DFT (r2SCAN) run on NiAl in Pm-3m, Cr migration by the vacancy mechanism, on Al's site, paired with a vacancy of Al (remark: this method missed its lab check) finished: activation energy of diffusion at a fixed vacancy concentration = 2.26 eV
r2SCAN on r2SCAN+rVV10 geometries run on monoclinic HfO₂ with a fluorinated (001) face carrying bridging fluorine at an areal density of 7.6 nm⁻², intact adsorbed ZrCl4, adsorbed at a surface density of 0.95 × 10¹⁴ per cm² (remark: one of several forms of this termination; the surface is metastable, as it has a lower form) finished: shift of the vacuum level by the adsorbate (relative to the adsorbate-free surface) = 0.56 eV
B3LYP-D4/C-PCM run on second intermediate along the pathway by which HF breaks the Si–Ge bond of SiH₂(GeH₃)-GeH₃ (a cluster representing SiGe) in water, 6 further explicit waters, etchant at 1 mol/L, associative path; at this point: with the bond broken and a new group on the center finished: Si-Ge distance (bond to the leaving group) = 3.554 Å, Si-F distance (new bond) = 1.687 Å, angle between the new bond and the bond to the leaving group = 164 degrees
PBEsol on HSE06 geometries run on sapphire (Al₂O₃), Pt replacing Al (Pt_Al), charge +2, spin 1/2, about C1 symmetry, nucleus: Pt with 6 O at 1.90 to 1.98 Å, part of the defect and with the most spin (remark: transition-metal guests' couplings missed their lab check; the orbital term is left out, and may be large) finished: axial ¹⁹⁵Pt hyperfine coupling b (A∥ = a + 2b) = -143 MHz